Computed values

Task: estimate the r2SCAN result for V_C-Hᵢ in 4H-SiC [P6₃mc] (4H polytype, charge -1, on the C site with 4 Si at 1.89 Å, atom: Si with 3 C at 1.90 to 1.99 Å and 1 Si at 2.61 Å, 1.7 Å from the defect) (remark: the vacancy's electrons may be shared out unevenly).
Answer: ground-state q_Bader(Si) 1.91 e and change in Si Bader charge relative to the perfect crystal -0.82 e

Q: What does HSE06 ΔSCF on r2SCAN+rVV10 geometries give for a surface Al atom (bonded to 4 N; 0.8 Å below the surface's top heavy atom; one of 6 alike) of clean AlN(101̄0) (remark: its lab check passed, but had no case like this)?
A: The Al 2p3/2 binding energy shift relative to the substrate peak is -0.38 eV.

Q: What does HSE06 on r2SCAN+rVV10 geometries give for polar orthorhombic (Pca21) Hf₀.₅Zr₀.₅O₂ with La on 6.25% of the cation sites and compensating vacancies on 1.56% of the O sites ((001) film, equibiaxial strain -1%, one SQS realization (Hf₁₅Zr₁₅La₂O₆₃), lowest unconstrained path found for polarization switching in 32 f.u.) (remark: not checked against measurements)?
A: The ΔEsw (switching barrier) is 45.2 meV per formula unit.

Task: estimate the HSE06 result for the point defect Os_Ga in wurtzite GaN (spin magnetic moments of 1 and 0 μB in charge states +2 and +1, respectively).
Answer: (2+/+) CTL above the VBM 1.02 eV and (2+/+) CTL below the CBM 2.20 eV

Task: estimate the scalar-relativistic r2SCAN result for an isolated pair of neutral Ne and In atoms (lowest electronic state found, the interaction energy over the bare nuclei's repulsion) (remark: not checked against measurements).
Answer: ratio of the interatomic potential to the unscreened nuclear Coulomb repulsion at 1.8 Å 0.000696, ratio of the interatomic potential to the unscreened nuclear Coulomb repulsion at 2 Å 0.000360, ratio of the interatomic potential to the unscreened nuclear Coulomb repulsion at 2.2 Å 0.000187, ratio of the interatomic potential to the unscreened nuclear Coulomb repulsion at 2.4 Å 9.5e-05, ratio of the interatomic potential to the unscreened nuclear Coulomb repulsion at 2.6 Å 4.54e-05 and ratio of the interatomic potential to the unscreened nuclear Coulomb repulsion at 2.8 Å 1.89e-05

Q: What does RPBE on r2SCAN+rVV10 geometries give for a shorted capacitor of wurtzite GaN (0001) between Ti-ended TiN(111) electrodes (8 cation planes thick, rock-salt TiN strained to fit the film, abrupt single-domain model) (remark: not checked against measurements; the electrode is strained by up to 6.6%; carriers spilled into the film in r2SCAN+rVV10, so barriers and fields reflect a pinned band edge, not the interface)?
A: The out-of-plane E-field in the film (negative if depolarizing) is 3.7 MV/cm.

Task: estimate the r2SCAN result for a Ga atom (bonded to 4 O; 3.83 Å from the defect) at an O vacancy holding one H (charge -1; as H on metal; the missing O was bonded to 3 In; nearest metals In at 1.9 Å, In at 1.9 Å, In at 2.0 Å, Zn at 2.9 Å and Ga at 3.5 Å) in amorphous InGaZnO₄ generated with a cooling rate of 3 K/ps (remark: such values missed their lab check; a learned potential made the glass; metals trap two of the electrons, and in HSE06 such forms are almost never as stable as charge +1; includes a lasting rearrangement of the glass).
Answer: gallium-71 quadrupolar coupling C_Q -17.7 MHz and asymmetry parameter of the nuclear quadrupole interaction 0.76

Q: What does r2SCAN (VASP) give for Hf on Si's site at the extrinsic stacking fault on (111) in Si [Fd3̄m] (charge state 0)?
A: The QTAIM charge of Hf in the site adjacent to the fault plane is 1.4 e, the closest hafnium–silicon contact at the position nearest the plane of the fault is 2.538 Å, the Hf off-site displacement (site nearest the fault plane) is 1.01 Å, the Bader charge of Hf far from the fault is 1.5 e, the shortest Hf–Si bond length far from the fault is 2.583 Å and the off-site shift Δr(Hf) at a site remote from the fault is 0.01 Å.

Q: What does PBEsol ΔSCF on HSE06 geometries give for a Si atom (bonded to 2 O at 1.61 to 1.65 Å and 2 C at 1.89 to 2.10 Å; 1.4 Å from the defect's centre; 0.5 Å into the amorphous SiO2 from the interface) at an O vacancy (charge 0; 0.6 Å into the amorphous SiO2 from the interface) in a stack of SiO₂ on (112̄0) 4H-SiC (remark: atoms' shifts narrowly missed their lab check; one small model of the interface; the frozen core made Si's shifts 12% too large in test molecules)?
A: The Si 2p core-level shift relative to the same atom in the defect-free structure is 0.09 eV, the Si 2p core-level shift in the initial-state approximation, with respect to the same atom in the absence of the defect is 0.50 eV and the final-state contribution to the Si 2p core-level shift relative to the same atom without the defect is -0.41 eV.

Q: What does r2SCAN give for an O atom (bonded to 3 Ga; 3.55 Å from the defect) at interstitial H (charge -1; as H on metal; nearest metals Ga at 1.6 Å, Ga at 2.3 Å, Ga at 2.6 Å, Ga at 2.7 Å and Ga at 3.1 Å) in amorphous-phase Ga₂O₃ (remark: not checked against measurements; a learned potential made the glass; usually not the lowest form at this charge; includes a lasting rearrangement of the glass; without the cell's charged background, about 0.2 eV higher per unit of positive charge; with the core hole its sign may differ)?
A: The O 1s XPS binding energy shift (initial-state approximation) referenced to the mean of all O sites in the defect-free film is 0.31 eV and the initial-state oxygen 1s core-electron binding energy minus that of the same atom without the defect is -0.04 eV.

Q: What does RPBE//rev-vdW-DF2 give for the reaction 2 Ni(Me-amd)2(g) + 1/2 Si2H6(g) → Ni2Si(s) + 4 CH3CHNCH3(g) + 4 HCN(g) + 7/2 H2(g) (Me-amd: N,N'-dimethylacetamidinate) (remark: this method missed its lab check, putting depositions too far uphill)?
A: The reaction energy without zero-point or thermal corrections is 2.23 eV, the reaction Gibbs energy at 200 °C with all gaseous species at partial pressures of 1 bar is -4.94 eV, the reaction Gibbs energy at 300 °C with all gaseous species at partial pressures of 1 bar is -6.22 eV and the reaction Gibbs energy at 400 °C with all gaseous species at partial pressures of 1 bar is -7.49 eV.

Q: What does r2SCAN give for the 11 O atoms (those within 4 Å of the defect) at an O vacancy (charge 0; the missing O was bonded to 1 In, 1 Ga and 1 Zn; nearest metals Ga at 1.4 Å, Zn at 2.0 Å, In at 2.0 Å, In at 3.3 Å and Zn at 3.4 Å) in amorphous indium gallium zinc oxide with an atomic ratio of In:Ga:Zn = 2:3:1 (remark: not checked against measurements; a learned potential made the glass)?
A: The average initial-state O 1s core-level binding energy shift relative to the same atoms in the defect-free structure is 0.01 eV.

Q: What does r2SCAN+rVV10 give for the reaction [C5H6O2]H* + Ta(NMe2)5 → [C5H6O2]Ta(NMe2)4* + HNMe2 (Ta(NMe2)5 = pentakis(dimethylamido)tantalum) at a full inhibitor layer of acetylacetone (enol) (bound by Hacac → C5H7O2* + ½ H2; 2.5 per nm²), less one molecule per cell, on bare Ru(0001) (1.57 nm² cell)?
A: The net Bader charge of the reacting O atom at the TS is -1.18 e, the net Bader charge of the reacting H atom at the TS is 0.59 e, the net Bader charge of the reacting Ta atom at the TS is 2.63 e and the net Bader charge of the reacting N atom at the TS is -1.22 e.

Q: What does PBEsol give for ScRh3 [Pm-3m] (r2SCAN structure)?
A: The Fermi velocity averaged over the Fermi surface is 5.02 ×10⁵ m/s.

Q: What does LDA give for the perovskite polymorph of LaInO₃ (Pnma, cell relaxed at zero pressure, pseudocubic frame with a ≤ b ≤ c) (remark: the same calculation in PBEsol on the r2SCAN+rVV10 structure missed its lab check)?
A: The high-frequency dielectric constant along a is 4.79, the high-frequency dielectric constant along b is 4.95 and the ε^∞_cc is 4.95.

Task: estimate the HSE06 on r2SCAN+rVV10 geometries result for polar orthorhombic (Pca21) ZrO₂ with Ba on 3.12% of the cation sites and compensating vacancies on 1.56% of the O sites ((111) film, biaxial strain ε = 0%, one quasi-random cation arrangement in a Zr₃₁BaO₆₃ cell) (remark: not checked against measurements).
Answer: theoretical bandgap (counting any defect levels) 5.29 eV

Task: estimate the PBEsol result for Lu-substituted m-phase HfO₂ (P21/c) with a Lu cation fraction of 18.8% and a compensating O-vacancy fraction of 4.69% (cell and ions relaxed to zero stress, single Hf₂₆Lu₆O₆₁ SQS cell) (remark: not checked against measurements; the polar phase is strongly distorted; a more distorted form of the stress-free polar phase is lower).
Answer: energy above the polar orthorhombic phase (Pca2_1) -27.3 meV per formula unit

Task: estimate the r2SCAN result for an O atom (bonded to 1 In and 2 Ga; 3.79 Å from the defect) at interstitial H (charge +1; as a hydroxyl; nearest metals In at 2.6 Å, In at 2.7 Å, In at 2.8 Å, Ga at 2.9 Å and In at 3.5 Å) in amorphous In-Ga oxide (In:Ga = 3:1) (remark: such values missed their lab check; a learned potential made the glass).
Answer: ¹⁷O quadrupolar coupling constant C_Q 6.19 MHz and asymmetry parameter of the nuclear quadrupole interaction 0.36

Task: estimate the LAK result for La4C2Br5 [Immm] (r2SCAN structure, axes a < b < c) (remark: without dispersion, so weakly bound layers or chains may lie too far apart).
Answer: Fermi velocity averaged over the Fermi surface 4.40 ×10⁵ m/s

Q: What does ωB97M-V/SMD//B3LYP-D4 give for the first transition state in the aqueous cleavage of the Si-H bond of Si(SiH3)(PH2)(OH)-H (a cluster model of silicon with phosphorus) by HF (3 further explicit waters, etchant at 1 mol/L, associative path; at this point: Si-F forms and 2 H transfers)?
A: The Wiberg bond index (WBI) for the Si-H bond to the departing group is 0.87, the IAO charge on the central Si atom is 0.98 e, the net atomic charge of the leaving H from IAO population analysis is -0.19 e and the Wiberg index for the partially formed Si-F bond is 0.33.

Q: What does transition-state theory on HSE06-D3(BJ)//r2SCAN+rVV10 give for tetrakis(dimethylamido)hafnium adsorbed on a full inhibitor layer of acetylacetone (enol) (bound by Hacac + OH* → C5H7O2* + H2O; 3.6 per nm²), less one molecule per cell, on amorphous Al2O3 with 7.2 OH per nm² (1.11 nm² cell, gas at 10 Pa) (remark: not checked against measurements; one patch of a glass that a learned potential made; the slab has a lower form; with estimated vibrations)?
A: The log10 of the equilibrium fractional coverage by the intact molecule at 250 °C, ignoring reactions is -8.5.

Task: estimate the PBEsol result for the band of the symmetric N-H stretch of weakly hydrogen-bonded NH2 bonded to Si (one mode per cell) at the reacting site after the step N-H* + SiMe3Cl → N-SiMe3* + HCl on β-Si3N4(0001) with 6.0 NH2 and 6.0 NH per nm² (1.5 nm² cell) (remark: such values missed their lab check in r2SCAN+rVV10; the product may have lower forms).
Answer: harmonic frequency 3377 cm-1

Q: What does ωB97X-D3(BJ) give for gaseous BCl2(OPh) (name: dichloro(phenoxy)borane)?
A: The E_ZPE is 2.812 eV.

Q: What does rev-vdW-DF2 give for TaCp(CO)4 adsorbed on Al-terminated Al3Ta(110)?
A: The largest C-C bond length inside the adsorbate is 1.44 Å and the d_max(C-O) within the adsorbate is 1.46 Å.